DFT results

* SiO₂ (amorphous, surface OH: 4.1 nm⁻²), band of the bend of OH bonded to Hf and Si (one mode per cell) at the reacting site before the step O-H* + O-HfI3* → (O)2HfI2* + HI (earlier: HfI4 binds at O-H and loses I as HI), 1.5 nm² cell: DFT (PBEsol) (remark: such values missed their lab check in r2SCAN+rVV10; one small patch, and a learned potential made the glass) ν̃_harm 1166 cm⁻¹
* C₂H₅* on hfac-precovered Rh(111) (1.3 hfac/nm²), 1.57 nm² cell, hfac: hexafluoroacetylacetonate: optB88-vdW//rev-vdW-DF2 (remark: the same calculation in rev-vdW-DF2 missed its lab check on clean surfaces) reaction energy of formation from gaseous CH₄ and gaseous H₂ 0.69 eV
* monoclinic HfO₂, vacancy-S pair (V_O–S_O), charge +1, spin 1/2, on the O site with 3 Hf at a mean 2.08 Å and the O site with 3 Hf at a mean 2.08 Å, about C1 symmetry, nucleus: Hf with 6 O at 2.04 to 2.22 Å, with the most spin: hybrid DFT (HSE06) integrated spin magnetization in the atom's Voronoi volume 0.229 electrons, s-orbital spin population in the atom's PAW sphere 0.003 electrons, site-projected net spin of p character (PAW sphere) 0.007 electrons, d-projected spin magnetization within the atom's PAW sphere 0.111 electrons
* missing O atom with N added, near the boundary of amorphous HfO₂ on amorphous Al₂O₃, 0.1 Å into the amorphous Al2O3 from interface 1: hybrid DFT (HSE06) (remark: one site in one model; a metastable level; the defect moves or rebonds away from this site; includes a wider rearrangement of the stack; an unsure charge correction; its depth differs with its charge; this method missed its lab check) +4/+3 trap level above the valence band edge of amorphous HfO₂ 1.64 eV
* unsupported (100) nanosheet comprising 6 cationic layers of orthorhombic Pca21-HfO₂, polar axis c, 1×2 cell, bare, doped with 1 Y for Hf and 1 interstitial H per 51 Å² cell, dopants in the second cation layer: LDA on r2SCAN+rVV10 geometries (remark: not checked against measurements; includes a move of the H to the surface) ΔE_sol for host + bixbyite Y₂O₃ + H₂O → doped host + monoclinic HfO₂ -1.051 eV per Y, vacuum-level step change ΔΔE_vac (doped minus undoped, dopant side minus opposite side) -1.51 eV
* clean (110)-oriented InP surface, neutral Be atom on In's site, 1.47 nm² cell: r2SCAN+rVV10 net Bader charge on the Be atom in the outermost atomic layer 1.61 e, Bader charge of the Be atom in the second atomic layer 1.61 e, third-layer Be Bader charge 1.61 e, Be Bader charge (4th atomic layer) 1.61 e, Bader partial charge on beryllium in the 6th atomic layer 1.61 e
* amorphous In-Ga-Zn-O (In:Ga:Zn = 1:3:6), O atom (bonded to 2 In, 1 Ga and 1 Zn; 3.85 Å from the defect) at interstitial H (charge -1; as H on metal; nearest metals Zn at 1.6 Å, Zn at 1.8 Å, Ga at 2.5 Å, Zn at 3.1 Å and In at 3.2 Å): DFT (r2SCAN) (remark: such values missed their lab check; a learned potential made the glass; usually not the lowest form at this charge) electric quadrupole coupling constant C_Q of the O-17 nucleus 2.49 MHz, EFG asymmetry parameter η 0.22
* tetragonal Ru₂Al₃ (space group I4/mmm, no. 139), interstitial P atom, most stable site, P next to 2 Al and 4 Ru, P taken from PH3 with release of H2: DFT (r2SCAN) (remark: not checked against measurements) energy of solution ΔE_sol (ZPE not included) 2.62 eV, dissolution energy including zero-point vibrational energy 2.46 eV
* MgO, Pd substitutional on Mg, charge -1, spin 1/2, about D4h symmetry, nucleus: Mg with 6 O at 1.99 to 2.12 Å, 4.23 Å from the atom with the most spin, mean of 4 alike: DD-PBE0 on HSE06 geometries (remark: the isotropic part lacks core polarization) ²⁵Mg Fermi contact term a_iso -2.78 MHz, b(²⁵Mg) = (A∥ − a)/2 -0.28 MHz
* amorphous In-Ga-Zn oxide (In:Ga:Zn = 3:1:2), Ga atom (bonded to 4 O; 3.28 Å from the defect) at an O vacancy holding two H (charge 0; as two H on metals; the missing O was bonded to 1 In and 2 Zn; nearest metals Zn at 2.0 Å, In at 2.0 Å, Zn at 2.3 Å, In at 3.2 Å and Ga at 3.5 Å): HSE06 on r2SCAN geometries (remark: such values missed their lab check; a learned potential made the glass) ⁷¹Ga quadrupole coupling C_Q (eQV_zz/h) 20.4 MHz
* bare amorphous Al2O3, C atom (bonded to 2 H, C and Zn, and to Al of the surface) of intact adsorbed ZnEt2, coverage 0.90 per nm²: HSE06 ΔSCF on r2SCAN+rVV10 geometries (remark: not checked against measurements; one small patch, and a learned potential made the glass; at best metastable, as a reacted form is lower; a bond of the surface opens) ΔE_B(C 1s) vs. C bonded to 2 H, C and Zn in the free ZnEt2 molecule 0.34 eV
* Si(100)-(2×1), with one H on each dimer atom, then modified (H replaced by Br: 0.8 per nm²), recoil ejection of SiBr from the surface, kick along the outward normal to the group SiBr as a whole, which has 3 Si-Si bonds to the surface and whose Si lies 2.08 Å below the highest atom, 1.18 nm² cell at 0 K, one trajectory after a recoil of 19.06 eV, the departing fragment being the kicked atoms with any ligands that hung on them, less any that have broken away: r2SCAN molecular dynamics Δz of the departing fragment at 9.02 fs 0.52 angstrom, Δz of the departing fragment at 18.4 fs 1.04 angstrom, Δz of the departing fragment at 28.01 fs 1.53 angstrom, Δz of the departing fragment at 37.96 fs 2.01 angstrom, Δz of the departing fragment at 50 fs 2.57 angstrom, Δz of the departing fragment at 60.77 fs 3.04 angstrom
* threefold-coordinated Ge atom with one dangling bond and three Ge neighbours, near the interface between Al₂O₃ and Ge(001), 0.6 Å into the Ge from interface 2, the lower (001) face of Ge against Al2O3, total charge -1, reaction: Ge-H + H in a bond of the channel → bare Ge + H2: hybrid DFT (HSE06) (remark: one path at one site in one model; the bonds that change differ from those named; the products have a lower arrangement; not checked against measurements) reverse barrier 1.18 eV, total-energy change from initial to final state -0.53 eV
* 4H-SiC (space group P63mc), B on Si's site next to Mg on Si's site, on the quasi-cubic site of Si and the quasi-cubic site of Si, net spin 3 μB at charge 0 and 2 μB at charge -1, in a metastable form at charge -1: HSE06 + one-dimensional multiphonon theory (remark: the spin is unsure; the carrier changes its orbital on the way; near or past the s-wave limit, so it only shows fast capture; such values missed their lab check badly, and real capture can be far faster) direct nonradiative multiphonon hole capture cross section at T = 300 K, initial charge state -1 1.6e-14 cm², direct nonradiative multiphonon hole capture cross section at T = 150 K, initial charge state -1 2.5e-14 cm², direct nonradiative multiphonon hole capture cross section at T = 450 K, initial charge state -1 1.4e-14 cm², hole capture coefficient C_p at 300 K by direct multiphonon capture, initial charge state -1 1.4e-07 cm³/s, apparent activation energy E_σ for hole capture at charge -1, from the cross-section near 300 K -0.01 eV
* A-type La₂O₃, Cu substitutional on La, charge +2, spin 1, about C1 symmetry, nucleus: La with 7 O at 2.34 to 2.81 Å, 2.72 Å from the atom with the most spin, mean of 2 alike: r2SCAN on HSE06 geometries (remark: a lower, rearranged state exists; the isotropic part lacks core polarization) A_iso(¹³⁹La) -6.66 MHz, axial component T of the ¹³⁹La A-tensor (A∥ = a_iso + 2T) -0.65 MHz
* amorphous In-Ga-Zn-O (In:Ga:Zn = 1:4:1), Ga atom (bonded to 5 O; to 4 O without the defect; 3.35 Å from the defect) at interstitial H (charge -1; as H on metal; nearest metals In at 1.8 Å, Ga at 2.2 Å, Ga at 2.5 Å, Ga at 2.7 Å and In at 2.8 Å): LAK on r2SCAN geometries (remark: such values missed their lab check; a learned potential made the glass; usually not the lowest form at this charge; includes a lasting rearrangement of the glass) ⁷¹Ga quadrupole coupling C_Q (eQV_zz/h) 15.9 MHz
* CHCCCHO adsorbate on Ir(100): r2SCAN+rVV10//rev-vdW-DF2 (remark: the same calculation in rev-vdW-DF2 missed its lab check) formation energy w.r.t. CH₄(g) + H₂O(g) + H₂(g) 4.69 eV
* amorphous In-Ga-Zn-O (In:Ga:Zn = 5:1:3), In atom (neighbours O at 2.11, 2.16, 2.17, 2.18, 2.29 and 2.30 Å; nearest metal Zn at 3.25 Å; 5.13 Å from the defect) at an O vacancy with one H 2.3 Å away (charge 0; as H on metal; the missing O was bonded to 3 In and 1 Zn; the metals nearest to the vacant site are In at 1.9 Å, In at 2.0 Å, In at 2.7 Å, Zn at 2.7 Å and In at 3.4 Å): HSE06 on r2SCAN geometries (remark: not checked against measurements; a learned potential made the glass; the structure isn't a minimum in HSE06; this method's Ga and In couplings were 30 to 70% too small in two measured radicals; the isotropic part lacks core polarization; this form is never the stable one in HSE06) isotropic hyperfine parameter a for In-115 73.0 MHz, ¹¹⁵In A-tensor principal value (smallest by absolute value) 70.2 MHz, ¹¹⁵In hyperfine coupling tensor principal component (intermediate in magnitude) 70.4 MHz, A_max(¹¹⁵In) (hyperfine principal value of largest magnitude) 78.5 MHz
* reaction CH₃CH(CH₃)OH* → CH₃C(CH₃)OH* + H* on Ru(0001) precovered with 0.6 p-cymene per nm², 1.59 nm² cell, cymene: p-cymene: rev-vdW-DF2 C-H separation at the saddle point for the dissociating bond 1.46 angstrom, ν‡ (magnitude of the imaginary frequency, fixed slab) 815 cm⁻¹, transition-state net Bader charge of the adsorbate -0.11 e, ΔZPE‡ (forward) -0.17 eV
* reaction SiH₂Cl₂* → SiHCl₂* + H* on Ru/Si-terminated CsCl-type RuSi(110) precovered with 7.2 Cl per nm², 0.97 nm² cell: harmonic transition-state theory on r2SCAN+rVV10//rev-vdW-DF2 (remark: the same calculation in rev-vdW-DF2 missed its lab check on clean surfaces' barriers; the layer rearranges into a higher form than its reference, and a lower one may exist; the surface itself rearranges) log10 of the forward rate constant in s⁻¹ at 200 °C 8.6, log10 of the forward rate constant in s⁻¹ at 300 °C 9.4, log10 of the forward rate constant in s⁻¹ at 400 °C 10.0
* amorphous In-Ga-Zn-O (In:Ga:Zn = 2:3:1), O atom (bonded to 2 Ga; to 1 In and 2 Ga without the defect; 3.29 Å from the defect) at an O vacancy (charge +2; the missing O was bonded to 1 In and 2 Ga; nearest metals Ga at 2.2 Å, In at 2.2 Å, Ga at 2.8 Å, Zn at 3.0 Å and In at 3.1 Å): DFT (r2SCAN) (remark: not checked against measurements; a learned potential made the glass; without the cell's charged background, about 0.2 eV higher per unit of positive charge; with the core hole its sign may differ) initial-state O 1s core-level binding energy shift relative to the O average in the defect-free film -0.07 eV, initial-state oxygen 1s core-electron binding energy minus that of the same atom without the defect -0.17 eV
* amorphous In-Zn oxide (In:Zn = 2:1), In atom (bonded to 5 O; 2.45 Å from the defect) at an O vacancy (charge 0; the missing O was bonded to 3 In and 1 Zn; nearest metals Zn at 1.8 Å, In at 1.8 Å, In at 2.5 Å, In at 2.7 Å and Zn at 3.8 Å): DFT (r2SCAN) (remark: not checked against measurements; a learned potential made the glass; with the core hole its sign may differ) initial-state In 1s core-level binding energy shift relative to the In average in the defect-free film 0.26 eV, initial-state indium 1s core-electron binding energy minus that of the same atom without the defect -0.19 eV
* bare (111)-oriented palladium surface, C atom (in C5H5Mg; bonded to H, 2 C and Mg; one of 5 alike) of reacted MgCp2 (split into C5H5Mg (on Pd) and C5H5 (on Pd)), coverage 0.95 per nm²: r2SCAN ΔSCF on r2SCAN+rVV10 geometries (remark: not checked against measurements; other products may be lower; a charge-transfer final state, so the main line may lie higher) core-level C 1s binding-energy shift (relative to C bonded to H, 2 C and Mg in gaseous MgCp2, after adding the adsorbate-free surface's work function) -0.65 eV, final-state (screening) part of the C 1s shift (relative to C bonded to H, 2 C and Mg in gaseous MgCp2, after adding the adsorbate-free surface's work function) -1.57 eV
* subsurface interstitial F under the Si-terminated ZrSi2(021) surface, axes c < a < b, 1.6 F atoms/nm², most stable site up to 2.58 Å deep: rev-vdW-DF2 maximal displacement magnitude among host atoms 1.18 angstrom, E_strain(host) 1.20 eV
* zb-ZnO:Sn with Sn on 2.08% of cation sites and compensating cation vacancies on 2.08%, stress-free, one quasi-random Zn46SnO48 cell: r2SCAN+rVV10 (remark: not checked against measurements) lattice constant a 4.549 angstrom
* beta-Ga2O3 (space group C2/m), Be on Ga's site next to Ca on Ga's site, charge -1, spin 1/2, on the Ga site with 4 O at a mean 1.84 Å and the Ga site with 6 O at a mean 2.00 Å, about C1 symmetry, nucleus: Ga with 4 O at 1.84 to 1.87 Å, 2.92 Å from the atom with the most spin: hybrid DFT (HSE06) ⁶⁹Ga quadrupole coupling constant 21.6 MHz, EFG asymmetry parameter η 0.56, integrated spin magnetization in the atom's Voronoi volume -0.002 electrons, s-orbital spin population in the atom's PAW sphere -0.001 electrons, site-projected net spin of p character (PAW sphere) -0.001 electrons
* amorphous In-Ga-Zn-O (In:Ga:Zn = 3:2:1), In atom (bonded to 6 O at 2.11 to 2.35 Å), defect-free, quenched sample 6: LAK on r2SCAN geometries (remark: such values missed their lab check, which had only other elements; a learned potential made the glass) ¹¹⁵In nuclear quadrupole coupling constant (C_Q) -199 MHz
* H-passivated Ge(001)-(2×1), reaction CH3(g) + H* → CH4(g) (abstraction by a radical) at a surface Ge atom, 2.56 nm² cell: r2SCAN+rVV10 (remark: not checked against measurements) adsorption energy of the reactant before it reacts (negative values mean binding) -0.14 eV, reaction energy from separated reactants to separated products -1.50 eV, energy of the adsorbed products relative to the separated reactants, before desorption -1.62 eV, product desorption energy 0.12 eV
* alpha-Bi₂Se₃, interstitial Si atom, with the pure elements as reservoirs: r2SCAN+rVV10 with HSE06 band edges (remark: a lower state may be missing; not checked against measurements) formation energy for E_F in the middle of the band gap 0.13 eV, favoured charge state with the Fermi energy at the middle of the band gap 4 e
* GaN, Mn-F pair (Mn_Ga–F_N), charge -1, spin 5/2, about C1 symmetry, nucleus: F with 2 Ga at 1.88 to 2.13 Å and 1 Mn at 2.09 Å, part of the defect, 2.09 Å from the atom with the most spin: PBEsol on HSE06 geometries integrated spin magnetization in the atom's Voronoi volume 0.073 electrons
* amorphous MgAl2O4, one Ar atom, at one cell's bottleneck, in a ring of 4 Al, 1 Mg and 5 O atoms, centred 1.57 Å from the nearest atom of the undisturbed glass, closest contact Ar to O 2.48 Å, at the transition state: r2SCAN+rVV10 (remark: a learned potential made the glass; bonds of the glass change; a lower path may be missing) QTAIM charge of Ar -0.08 e, greatest distance moved by any atom of the glass 0.92 angstrom, deformation energy of the glass 2.12 eV
* amorphous In-Ga-Zn-O (In:Ga:Zn = 1:3:2), Zn atom (neighbours O at 1.90, 1.93, 1.98 and 2.10 Å; nearest metal Ga at 2.81 Å), defect-free, quenched sample 6: DFT (r2SCAN) (remark: not checked against measurements; a learned potential made the glass) initial-state Zn 1s core-level binding energy shift relative to the Zn average in the defect-free film 0.04 eV